- α-quartz SiO2, (Zr_Si + O_i) complex, net spin 0 μB at charge 0 and 1 μB at charge -1: DD-r2SCAN transition level above valence band (0/-1) 5.29 eV, transition level below conduction band (0/-1) 5.29 eV
- bixbyite In2O3 in Ia-3, Sn on In's site next to a vacancy of O, on the In site with 6 O neighbours at a mean 2.19 Å, net spin 1 μB at charge +2 and 0 μB at charge +1: HSE06 (remark: one charge is never the lowest (negative U); the pair isn't bound at some charges) transition level above valence band (+2/+1) 2.05 eV, transition level below conduction band (+2/+1) 0.56 eV
- anatase TiO2 in No. 141, Cr_Ti center, net spin 1 μB at charge +3 and 2 μB at charge +2: HSE06 (remark: the same atoms are lower as another defect; the spin is unsure; the host itself traps this carrier about as well) transition level above valence band (+3/+2) 0.62 eV, transition level below conduction band (+3/+2) 3.05 eV
- Se-substitutional Al in freestanding ML InSe: dielectric-dependent range-separated hybrid r2SCAN (remark: the same atoms are lower as another defect; such values missed their lab check) transition level above valence band (+1/0) 1.21 eV, transition level below conduction band (+1/0) 1.96 eV, transition level relative to the vacuum level (+1/0) -5.73 eV
- antiferrodistortive SrTiO3, Ru_Ti center, net spin 1 μB at charge -1 and 0 μB at charge -2: DD-r2SCAN (remark: depends on the cell's size; may include a distortion of the host itself) transition level above valence band (-1/-2) 2.98 eV, transition level below conduction band (-1/-2) 0.77 eV
- monoclinic ZrO2 in No. 14, Tc_Zr center, net spin 2 μB at charge -1 and 1 μB at charge -2: DD-r2SCAN (remark: the spin is unsure) transition level above valence band (-1/-2) 5.20 eV, transition level below conduction band (-1/-2) 0.81 eV
- trigonal YOF, Nb_Y center: DD-RSH-CAM (remark: less sure for a partly filled d or f shell; the host's gap may be too wide) transition level above valence band (+2/+1) 4.88 eV, transition level below conduction band (+2/+1) 3.64 eV, transition level above valence band (+1/0) 5.37 eV, transition level below conduction band (+1/0) 3.16 eV
- cuprite (Cu2O), Mn_i center: r2SCAN with HSE06 band edges (remark: a lower state may be missing; spin-orbit coupling matters here, and is left out; less sure for a partly filled d or f shell; the guest may have taken a host atom's site) transition level above valence band (+2/+1) 0.59 eV, transition level below conduction band (+2/+1) 1.44 eV
- Zn2SnO4 in No. 91, Pd_i center: HSE06 (remark: a lower state may be missing; less sure for a partly filled d or f shell; the host's gap may be too narrow; this method missed its lab check) transition level above valence band (+1/0) 2.56 eV, transition level below conduction band (+1/0) 0.75 eV
- β-Si3N4, (Ti_Si + V_N) complex, on the N site with 3 Si neighbours at a mean 1.74 Å, net spin 1 μB at charge -2 and 2 μB at charge -3: HISS (remark: the spin is unsure; this method missed its lab check) transition level above valence band (-2/-3) 6.15 eV, transition level below conduction band (-2/-3) 0.48 eV
- C in No. 227, N_C center, net spin 1 μB at charge 0 and 0 μB at charge -1: r2SCAN (remark: this method missed its lab check) transition level above valence band (0/-1) 4.04 eV, transition level below conduction band (0/-1) 0.31 eV
- 4H-SiC, (As_Si + V_Si) complex, in its lowest form at each charge: DD-r2SCAN (remark: the spin is unsure; not checked against measurements) transition level above valence band (-1/-2) 2.54 eV, pressure coefficient of the transition level's height above the valence band (-1/-2) 6 meV/GPa, pressure coefficient of the transition level's depth below the conduction band (-1/-2) -3 meV/GPa